## Pt [Fm$\bar{3}$m, No. 225], open [11$\bar{2}$] step on the (111) surface, no reconstruction, monolayer-high, from the (465) vicinal surface with 13.8 Å wide terraces
RPBE on rescaled PBEsol geometries results
remark: the same calculation in r2SCAN+rVV10 missed its lab check
step energy per repeat unit along the edge: 471 meV
E$_{step}$ per unit length: 96.3 meV/Å

## nickel silicide NiSi$_2$, open [11$\bar{2}$] step on the (111) surface, fluorite structure, unreconstructed, full Si-Ni-Si trilayer termination, stoichiometric single-layer step on vicinal (375), terrace width 9.5 Å, second most stable edge in PBEsol at midpoint chemical potentials, lowest-coordinated edge atom 5-fold Si
LDA on rescaled PBEsol geometries results
remark: the same calculation in r2SCAN+rVV10 missed its lab check
step energy per repeat unit along the edge: 1251 meV
E$_{step}$ per unit length: 190.5 meV/Å

## tungsten silicide WSi$_2$, [3$\bar{3}$1]-oriented step edge on the (110) face, C11b structure, unreconstructed, one layer high, from the vicinal (5 4 $\bar{3}$) surface with terraces 10.2 Å wide
r2SCAN+rVV10 on rescaled PBEsol geometries results
remark: this method missed its lab check
step energy per repeat unit along the edge: 1056 meV
E$_{step}$ per unit length: 134.6 meV/Å

## Ir [Fm$\bar{3}$m, No. 225], [1$\bar{1}$0]-oriented step edge on the (110) face, no reconstruction, monolayer-high, from the (5 5 $\bar{1}$) vicinal surface with 9.6 Å wide terraces
RPBE on rescaled PBEsol geometries results
remark: the same calculation in r2SCAN+rVV10 missed its lab check; not converged with the slab's thickness or the k-mesh; the unreconstructed terrace may be unstable against steps
step energy per repeat unit along the edge: -117 meV
E$_{step}$ per unit length: -42.7 meV/Å